First-principles data

formula & space group & system & method & remark & result \\
\hline
AgAl$_5$ intermetallic & No. 156 & Au replacing Ag (Au$_\text{Ag}$) (site 2 of 2), 1 in 8 & TM & doubtful: it includes the strain energy of another functional's geometry & ΔE$_{sub}$ -0.41 eV \\
GeSi$_5$ & No. 31 & Ga replacing Ge (Ga$_\text{Ge}$), 1 in 4 & r2SCAN+rVV10 & - & calculated maximum bandgap in the neighbourhood of the Fermi energy 0.364 eV; calculated HOMO-LUMO gap 0.000 eV \\
thallium nickel gallium fluoride TlNiGaF$_6$ & No. 149 & neutral interstitial Li (Li$_\text{i}$), 27-atom cell & PBEsol & - & calculated maximum bandgap in the neighbourhood of the Fermi energy 1.264 eV; calculated HOMO-LUMO gap 0.000 eV \\
Y2CoZn & Fm-3m & (110) surface, 9.6 Å film & r2SCAN+rVV10 & - & vacuum work function 3.36 eV \\
Pd$_5$Au$_2$Cu intermetallic & No. 139 & - & HSE06 & - & density of states within about 0.4 eV of the Fermi energy 0.567 states/eV per atom \\
Cd6SSe2Te3 & Pmm2 & neutral Te-on-Se antisite, 24-atom cell & evGW@r2SCAN & - & calculated maximum bandgap in the neighbourhood of the Fermi energy 1.268 eV; calculated HOMO-LUMO gap 1.268 eV \\
cesium copper silver oxide Cs$_4$Cu$_3$AgO$_4$ & No. 42 & - & r2SCAN & - & volume per atom 25.1 Å3/atom \\
GaAl$_3$N$_2$P$_2$(11-20) slab & No. 156 & 5.2 Å film & r2SCAN & - & average nearest-neighbor distance ⟨d$_{NN}$⟩ 2.024 Å; film thickness t from the outermost nuclear positions 4.374 Å; shortest interatomic distance 1.796 Å \\
PuOI & No. 129 & free-standing 2D crystal, 2 layers & rev-vdW-DF2+SOC & - & maximum local spin moment 4.611 μ_B; largest magnitude of the atomic orbital moment μ$_L$ 3.007 μ_B \\
Sb$_2$AsS$_2$ & No. 12 & Be replacing As (Be$_\text{As}$), 1 in 6 & rVV10 & - & density of states within about 0.4 eV of the Fermi energy 0.234 states/eV per atom \\
Al7P3As4 & R3m & neutral P vacancy (site 1 of 3), 56-atom cell & r2SCAN & - & average nearest-neighbor outward relaxation at the defect site -0.153 Å; greatest distance moved by any host atom 0.484 Å \\
strontium iron gold oxide Sr$_2$FeAuO$_6$ & No. 148 & (11-20) slab, 5.6 Å film & HSEsol & not the ground state; doubtful: this k-mesh is coarse for a metal & ionization potential 6.25 eV \\